According to r2SCAN, a substitutional Fe impurity at the Mn site (Fe_Mn) in intermetallic VMoMn4 (No. 216) (1 in every 16 substituted) has a substitution energy of 0.2 eV. According to HSE06, a neutral Au antisite on the Ta site (Au_Ta) in intermetallic TaAu4 (No. 12) (in the gold-rich limit, using a cell of 30 atoms) (remark: doubtful: it includes the strain energy of another functional's geometry) has a formation energy of -0.5 eV.